Calculated properties

orthorhombic TiSeO$_{4}$ in Pna2$_{1}$
functional: r²SCAN+rVV10
magnetic moment: 0.0 μB per atom

hexagonal Zr$_{2}$NaCs$_{3}$Te$_{3}$I$_{6}$ in P6$_{3}$/mmc
functional: r²SCAN+rVV10
magnetic moment: 0.0 μB per atom

monoclinic V$_{10}$K$_{5}$O$_{27}$F in Pm
functional: r²SCAN
magnetic moment: 0.0 μB per atom

orthorhombic TcMoB$_{4}$ in Pmmn
functional: r²SCAN
magnetic moment: 0.0 μB per atom

monoclinic Mg$_{2}$Sr$_{2}$Li$_{5}$O$_{2}$F$_{9}$ in P2$_{1}$/m
functional: r²SCAN
magnetic moment: 0.0 μB per atom

triclinic BeZnCuAg$_{3}$Si$_{2}$Se$_{7}$S in P1
functional: r²SCANh
magnetic moment: 0.0 μB per atom

SmMg3Bi in P4/nmm
functional: r²SCAN
remark: 4f moments left out
magnetic moment: 0.0 μB per atom

Ba2Ta6Nb9O32 in R-3
functional: r²SCAN
remark: the magnetic order is undecided
magnetic moment: 0.0 μB per atom

cubic AlMn$_{3}$ in Pm-3m
functional: r²SCAN
magnetic moment: 0.0 μB per atom

alpha-NbO2 in I41/a
functional: r²SCAN
magnetic moment: 0.0 μB per atom

rhombohedral Tl$_{11}$Nb$_{3}$O$_{15}$Te in R3
functional: HSE
magnetic moment: 0.0 μB per atom

rhombohedral MoZrC$_{2}$ in R-3m
functional: r²SCAN
magnetic moment: 0.0 μB per atom

hexagonal Be$_{4}$B$_{6}$O$_{12}$S in P6$_{3}$mc
functional: r²SCAN
magnetic moment: 0.0 μB per atom

monoclinic Co$_{6}$FeSi$_{3}$ in P2$_{1}$/m
functional: r²SCAN
magnetic moment: 1.0 μB per atom

WAl4 in Cm
functional: r²SCAN
magnetic moment: 0.0 μB per atom

orthorhombic V$_{2}$Al$_{3}$LiS$_{8}$ in Imm2
functional: r²SCAN
remark: the magnetic order is undecided
magnetic moment: 0.3 μB per atom

Mg3W2Mo3N10 in R3m
functional: r²SCAN
magnetic moment: 0.0 μB per atom

hexagonal BeScSi in P6$_{3}$/mmc
functional: r²SCAN+rVV10
magnetic moment: 0.0 μB per atom

Y3MgO in Pm-3m
functional: r²SCAN
magnetic moment: 0.0 μB per atom

rhombohedral Ti$_{3}$Li$_{4}$S$_{8}$ in R-3m
functional: r²SCAN
magnetic moment: 0.0 μB per atom

tetragonal Nb$_{2}$Ti$_{2}$PbBa$_{2}$KO$_{12}$ in P-4m2
functional: r²SCAN
magnetic moment: 0.0 μB per atom

tetragonal CdTl$_{2}$SiTe$_{4}$ in I-42m
functional: r²SCAN+rVV10
magnetic moment: 0.0 μB per atom

monoclinic Rh$_{4}$La$_{2}$CaNaO$_{12}$ in Pm
functional: r²SCAN
magnetic moment: 0.1 μB per atom

trigonal CaAs$_{2}$O$_{6}$ in P-31m
functional: r²SCAN
magnetic moment: 0.0 μB per atom